Computed values

We ran HSE06 (relaxed in HSE06) + transition-state theory with r2SCAN prefactors on interstitial Cl in amorphous In-Zn oxide (In:Zn = 2:1) (mean over sites) (remark: a learned potential made the glass; not checked against measurements; a lower hop is often missed; one hop doesn't show how mobile it is) and found that its log10 of the Cl hopping rate in s⁻¹ over the lowest barrier, charge state -1, at 100 °C is -5.9, its log10 of the Cl hopping rate in s⁻¹ over the lowest barrier, charge state -1, at 250 °C is -0.5 and its log10 of the Cl hopping rate in s⁻¹ over the lowest barrier, charge state -1, at 400 °C is 2.4.

When V_O + F near the interface of amorphous Al2O3 on single-layer WSe2 (1.7 angstroms inside the Al2O3 (amorphous) from interface 1) is calculated with HISS (remark: one site in one model; a lower structure may be missing; not checked against measurements), the energy released on binding a free F atom, Fermi level at the valence band maximum of monolayer WSe2 is 6.60 eV.

We ran PBE0-D3(BJ)//ωB97X-D3(BJ) on the gas-phase insertion MoH2(EtCp)2 + SiF2 → MoH(SiHF2)(EtCp)2 (remark: the same calculation in ωB97M-V missed its lab check on activation energies; part of the path wasn't followed, so the barrier may be higher) and found that its enthalpy of the singlet transition state relative to the separated reactants at 298 K is 7.5 kJ mol⁻¹.

When the point defect Pd_N in hexagonal VN (space group P-6m2) is calculated with optB86b-vdW on r2SCAN geometries (remark: not checked against measurements), the E_sol(Pd) vs. bulk Pd and N2 is 9.75 eV.

We ran r2SCAN on an O atom (bonded to 1 In and 2 Ga; 3.32 Å from the defect) at interstitial H (charge -1; as a hydroxyl; nearest metals Ga at 2.6 Å, In at 2.7 Å, In at 2.7 Å, In at 2.8 Å and Ga at 3.0 Å) in a-InGaO (In:Ga = 2:1) (remark: not checked against measurements; a learned potential made the glass; it may ionize in a larger cell; metals trap two of the electrons, and in HSE06 such forms are almost never as stable as charge +1; without the cell's charged background, about 0.2 eV higher per unit of positive charge; with the core hole its sign may differ) and found that its initial-state O 1s core-level shift (CLS) from the mean O binding energy in the defect-free film is -0.21 eV and its initial-state O 1s core-level shift (CLS) from the same atom's binding energy in the pristine structure is 0.37 eV.

We ran PBEsol ΔSCF on HSE06 geometries on an As atom (bonded to 2 Ga at 2.52 Å and 2 In at 2.58 to 2.66 Å; 3.0 Å from the defect's centre; 6.8 Å into the In0.5Ga0.5As from the interface) at interstitial H (charge +1; 9.0 Å into the In0.5Ga0.5As from the interface) in a stack of Al2O3 on As-terminated In0.5Ga0.5As(001) (remark: atoms' shifts narrowly missed their lab check; one small model of the interface; the alloy is an ordered stand-in) and found that its change in the same atom's As 3d binding energy on introducing the defect is 0.29 eV, its initial-state As 3d binding energy shift relative to the same atom in the defect-free structure is 0.33 eV and its final-state component of the As 3d CLS vs. the same atom in the defect-free cell is -0.04 eV.

We ran optB88-vdW//rev-vdW-DF2 on H2O adsorbed on Ru(10-15) precovered with 1.8 (EtCp) per nm² (1.69 nm² cell) (remark: the same calculation in rev-vdW-DF2 missed its lab check on clean surfaces; the clean surface's cell may differ in width) and found that its change in adsorption energy relative to the clean surface (positive = weaker binding) is 0.09 eV.

When the reaction CoCp2* → Co(cyclo[CCHCHCHCH])(Cp)* + H* on Co/Si-terminated CoSi(100) precovered with 10.2 H per nm² (1.56 nm² cell) is calculated with r2SCAN+rVV10//rev-vdW-DF2 (remark: the same calculation in rev-vdW-DF2 missed its lab check on clean surfaces' barriers; the slab's lower magnetic state isn't used; it binds differently on the clean surface), the transition-state energy relative to that on the clean surface, both referenced to the gas phase is 0.47 eV.